Computed values

- a-In-Ga-O (cation ratio In:Ga = 1:5), O atom (neighbours Ga at 2.00 Å (which has 3 O), Ga at 2.04 Å (5 O), Ga at 2.05 Å (4 O), In at 2.21 Å (5 O); 2.58 Å from the defect) at an O vacancy holding one H (charge +1; as H on metal; the missing O was bonded to 3 Ga; nearest metals Ga at 2.0 Å, Ga at 2.2 Å, Ga at 2.7 Å, Ga at 3.0 Å and Ga at 3.3 Å): LAK on r²SCAN geometries (remark: such values missed their lab check; a learned potential made the glass; includes a lasting rearrangement of the glass) electric quadrupole coupling constant C_Q of the O-17 nucleus -1.72 MHz, quadrupolar asymmetry 0.52
- bare Ru(0001) following hydrogen adsorption, 5.3 × 10¹⁴ cm⁻² H added, reaction H(g) → H(surface), 0.76 nm^2 surface supercell: r²SCAN+rVV10 (remark: this method missed its lab check) ΔE_r averaged over coverage from 0 to this value -3.04 eV
- adsorbate-free Si(001)-(2x1), band of the scissor of SiH2 bonded to two Si (one mode per cell) at the reacting site after the step SiH2(g) → SiH2* (at the two atoms of one dimer (bare Si and bare Si)), supercell cross-section 2.4 nm²: rev-vdW-DF2 (remark: the product may have lower forms) harmonic wavenumber 850 cm^-1
- NH3* + Cl* → NH2* + HCl* step on the (111) surface of Mo: rev-vdW-DF2 (remark: this method missed its lab check; freeing the products takes more than this barrier; a reactant or product has no intact minimum) activation energy relative to the separately adsorbed reactants 1.78 eV
- Cp adsorbed on Co(0001): rev-vdW-DF2 Bader charge on the adsorbate (net) -0.46 e, adsorbate-induced work function change, one adsorbate per 0.85 nm² -0.98 eV, maximum harmonic vibrational wavenumber of the adsorbate 3083 cm^-1
- gas-phase dissociative ionization e⁻ + VMe3 → VMe2 + CH3⁺ + 2 e⁻: r²SCAN-D4//ωB97X-D3(BJ) (remark: not checked against measurements) 0 K thermochemical threshold energy 12.39 eV
- a-InGaZnO (In:Ga:Zn = 1:1:4), O atom (bonded to 1 In and 2 Ga; 2.89 Å from the defect) at an O vacancy (charge 0; the missing O was bonded to 1 In, 1 Ga and 1 Zn; nearest metals Ga at 1.4 Å, In at 1.8 Å, Zn at 2.5 Å, In at 3.5 Å and In at 3.5 Å): r²SCAN (remark: not checked against measurements; a learned potential made the glass; with the core hole its sign may differ) initial-state contribution to the O 1s binding energy shift from the average over O atoms in the defect-free film 0.12 eV, ΔE_B(O 1s, initial state) with respect to the same site in the defect-free cell -0.17 eV
- MoP (molybdenum monophosphide) (space group P-6m2), isolated [0001] wire in vacuum, 0.59 nm in diameter,, Mo3P3 per period, 6 atoms in total: r²SCAN N_broken/N_bulk for bonds no longer than 2.94 Å in the ideal cut 33 %, fraction of undercoordinated atoms in the ideal bulk-cut structure 100 %
- dissociation of adsorbed CCHCHCHCHC into adsorbed CHCHCHC and adsorbed CHC on the Ru/Si-terminated (110) surface of CsCl-type RuSi: optB88-vdW//rev-vdW-DF2 (remark: the same calculation in rev-vdW-DF2 missed its lab check) E_a from the adsorbed reactant 1.28 eV
- bare C54-phase TiSi2(001), reaction HfCl4 → HfCl3* + Cl* at a full inhibitor layer of ethanol (bound by EtOH → C2H5O* + H*; 5.1 per nm²), simulation cell cross-section 1.57 nm²: optB88-vdW//r²SCAN+rVV10 (remark: not checked against measurements; other bonds change too; the inhibitors move aside, over an unknown barrier; the slab has a lower form) E(adsorbed products) − E(separated reactants) 0.25 eV
- fluorine-terminated MgO(111) slab with 13.1 bridging F per nm², modified by substituting 2 F for each of 2.2 O atoms per nm², 0.92 nm^2 surface supercell: rev-vdW-DF2//r²SCAN+rVV10 (remark: a rebuilt layer, which a real surface needn't reach) vacuum-level shift ΔE_vac from the unmodified surface, with the slab-interior potential as reference -1.35 eV
- free pair of neutral technetium and tellurium atoms, lowest-lying state found, measured from the free-atom dissociation limit: scalar-relativistic MP2 (remark: not checked against measurements; less sure, as one determinant describes the pair poorly) potential energy of interaction with the atoms 1.4 Å apart 47.29 eV
- zinc blende GaN with Mg on 12.5% of the cation sites and Zr on 12.5% of the cation sites, stress-free, one quasi-random Ga36Mg6Zr6N48 cell: GGA-PBEsol (remark: not checked against measurements) unit-cell edge length a 4.583 angstrom
- NH3 adsorbed on fluorinated α-Al2O3(0001), with 15.3 bridging F per nm², coverage 0.73 per nm², intact: ωB97M-V//r²SCAN+rVV10 (remark: not checked against measurements) adsorption energy, negative when adsorption is favourable -0.20 eV
- the aqueous cleavage of the Zn-O bond of Zn(OH)(H2O)2-OGa(OH)2(H2O) (a cluster model of an oxide of In, Ga, Zn or Sn, such as IGZO or ITO) by OH⁻, 3 further explicit waters, etchant at 1 mol/L, hydrolysis: ωB97M-V/C-PCM//B3LYP-D4 (remark: this method missed its lab check; the change with temperature is unreliable; the metal has fewer neighbors than in many solids, so may react far more easily than its film; the metal may hold too few waters; ωB97M-V's barriers on metals are below measured ones; forms with a further bridge, which can be much lower, were left out) log10 of the Eyring rate constant per bond (s⁻¹) at 80 °C and 1 M etchant 9.2
- isolated slab with 8 metal-atom layers built from bulk ferroelectric Pca21 HfO2 in the (101) orientation, polar axis c, with 1 × (3 O replaced by 2 N) on each face per 36 Å² cell, faces named by its polarization as cut: r²SCAN+rVV10 (remark: not checked against measurements) E(parent bulk) − E(monoclinic P21/c bulk) 44.8 meV per cation
- zinc-blende gallium monoarsenide (space group F-43m), Pd_Ga: r²SCAN with HSE06 band edges (remark: a charge may not be stable; a further charge may be stable) lowest charge state that is stable -2 e
- a-InGaZnO (In:Ga:Zn = 3:2:1), O atom (bonded to 3 In and 1 Zn; 2.77 Å from the defect) at an O vacancy (charge +2; the missing O was bonded to 3 In and 1 Ga; nearest metals In at 2.1 Å, In at 2.5 Å, In at 2.5 Å, Ga at 2.8 Å and Ga at 3.7 Å): HSE06 on r²SCAN geometries (remark: such values missed their lab check; a learned potential made the glass) electric quadrupole coupling constant C_Q of the O-17 nucleus 2.85 MHz
- (2×1)-reconstructed Si0.5Ge0.5(100) surface with each dimer atom capped by a single H, band of the torsion of CH3 bonded to N (mixed with the skeletal bend at Hf bonded to three N and Si; motion of the slab's own bonds; 4 modes per cell) at the reacting site after the step Si-H* + Hf(NMe2)4 → Si-Hf(NMe2)3* + HNMe2, supercell cross-section 1.2 nm²: GGA-PBEsol (remark: not checked against measurements; one random arrangement of the alloy; the product may have lower forms; rough, from few k-points) infrared intensity per cell, sum of the two in-plane polarizations 8.7 km/mol
- gaseous GeH3Ph, name: phenylgermane: ωB97M-V//ωB97X-D3(BJ) cation energy change on optimisation from the neutral molecule's geometry -0.18 eV
- A15 Nb3Si (space group Pm-3n): r²SCAN (remark: the lattice has imaginary phonons at 295 K in one or more functionals) lattice parameter along the a axis 5.099 angstrom; vs measured: a = 5.12 Å (A15, metastable, made by explosive compression)
- isolated slab of 6 cation layers cut parallel to the (100) plane of β-Ga2O3 (space group C2/m), indexed on a 12.2 × 3.0 × 5.8 Å cell, 2×1 cell, with 2 × (O replaced by NH) on each face per 35 Å² cell: one-shot HSE06 on r²SCAN+rVV10 orbitals and geometries (remark: this method missed its lab check; sensitive to the arrangement of H; the k-mesh can miss a band edge) ionization energy (IE) from the bulk VBM to the mean vacuum level of the two faces 6.67 eV
- the reaction CH3CHCHC* → CH2CHCHC* + H* on Si-terminated ZrSi2(021) (axes c < a < b): r²SCAN+rVV10//rev-vdW-DF2 (remark: the same calculation in rev-vdW-DF2 missed its lab check) E_a from the adsorbed reactant 1.48 eV
- α-cristobalite SiO2(101) with 4.9 single silanols per nm², band of the O-H stretch of OH bonded to Hf (the 3rd highest in wavenumber of 3 such; one mode per cell) at the reacting site before the step Hf-O-H* + SiH3(NiPr2) → Hf-O-SiH3* + HNiPr2 (earlier: HfCl4 binds at O-H and loses Cl as HCl, then H2O replaces the grafted group's Cl with OH, releasing HCl (three times)), 1.6 nm² cell: r²SCAN+rVV10 mean internuclear distance r of the bonds taking part in the stretch 0.962 angstrom, Cartesian IFC between the bonded atoms in the bond direction 49.6 eV/Å²
- wurtzite gallium mononitride (space group P63mc), H_i-F_i complex, charge +1, spin 1/2, about C1 symmetry, nucleus: F with 2 Ga at 1.88 to 1.91 Å and 1 N at 2.07 Å, part of the defect, 2.07 Å from the atom with the most spin: r²SCAN on HSE06 geometries (remark: a lower, rearranged state exists; in a test radical the isotropic part was over 25% off the all-electron value) isotropic ¹⁹F hyperfine coupling constant 530 MHz, b(¹⁹F) in A∥ = a + 2b 182 MHz
- a-InGaZnO (In:Ga:Zn = 3:1:2), O atom (bonded to 2 In, 1 Ga and 1 Zn at 1.87 to 2.45 Å), sample 7, generated by quenching, no defect introduced: r²SCAN (remark: such values missed their lab check; a learned potential made the glass) electric quadrupole coupling constant C_Q of the O-17 nucleus -2.97 MHz, quadrupolar asymmetry 0.49
- CH3NCH on the (111) surface of copper: r²SCAN+rVV10//rev-vdW-DF2 (remark: the same calculation in rev-vdW-DF2 missed its lab check) E_form (ref. CH4(g), NH3(g), H2(g)) 3.03 eV
- AbA-BcB-CaC-BcB stacked 4L WS2, bottom-up stacking notation, uppercase anions: optB86b-vdW (remark: not checked against measurements) a (fixed at the monolayer value) 3.168 angstrom, interlayer binding energy E_b per interface 25.06 meV Å⁻², electrostatic potential of the top vacuum region relative to the bottom one -57.9 mV, 2D electric polarization along the upward surface normal -0.513 pC/m
- substitutional fluorine impurity (F_O) in an amorphous oxide of In and Zn in the atomic ratio 5:1, for E_F at the conduction band minimum and ½F2 and ½O2 reservoirs, at the oxygen site formerly bound to indium at 2.10, 2.11 and 2.15 Å: HISS (remark: a learned potential made the glass; not checked against measurements; one site in one model; may include the glass's own relaxation; the ion has left its site, so it's more like an interstitial near a neutral vacancy; in a larger cell the conduction band may take its electrons) formation energy in charge state -1 0.85 eV
- the gas-phase dissociative ionization e⁻ + Si(OH)2(OEt) → Si(OH)2 + OEt⁺ (rearranged) + 2 e⁻: CCSD(T)//ωB97X-D3(BJ) (remark: not checked against measurements) 0 K thermochemical threshold energy 9.17 eV
- free-standing (100)-cut slab of Pbca TiO2 (brookite) containing 6 layers of metal atoms, Miller indices based on a 9.2 × 5.4 × 5.1 Å unit cell, relaxed in-plane lattice constants, areas taken before relaxation, unpassivated: HSE06 on r²SCAN+rVV10 geometries (remark: not checked against measurements; the k-mesh can miss a band edge) mean IE of the two faces 8.89 eV, depth of the conduction band minimum below the vacuum level, averaged over both faces 5.00 eV, calculated E_g (counting any surface states) 3.89 eV
- Si–O bond cleavage in Si(OSiH3)(OH)2-OH (a cluster model of SiO2) by HF in aqueous solution, 3 extra explicit H2O, [etchant] = 1 M, associative alternative to the lowest pathway found: LC-ωPBE-D3(BJ)/SMD//B3LYP-D4 (remark: this method missed its lab check) Δ‡G at 25 °C (greatest increase from the reactants or any preceding local minimum) 66.7 kJ mol⁻¹